First-principles data

amorphous Ga-Zn oxide (Ga:Zn = 5:1), O atom (bonded to 3 Ga; 3.48 Å from the defect) at an O vacancy (charge 0; the missing O was bonded to 3 Ga; nearest metals Ga at 1.4 Å, Ga at 1.5 Å, Ga at 2.1 Å, Ga at 3.2 Å and Ga at 3.3 Å) by r²SCAN (remark: such values missed their lab check; a learned potential made the glass; the sign means little, as η is near 1) -> ¹⁷O C_Q 4.00 MHz, quadrupole asymmetry parameter η 0.94